DFT results

hydroxylated monoclinic HfO2(-111), with 2.3 terminal OH and 2.3 bridging OH per nm², surface Hf atom (bonded to 6 O, and to Cl of the adsorbate; 1.5 Å below the adsorbate-free surface's top heavy atom; one of 2 alike) beside reacted WCl6 (split into Cl5W (on Hf and O) and Cl (on Hf)), coverage 0.76 per nm² by PBEsol ΔSCF on r2SCAN+rVV10 geometries (remark: its lab check passed, but had no case like this; other products may be lower; less sure for a transition metal in a compound) -> Hf 4f7/2 BE shift from the substrate signal 0.05 eV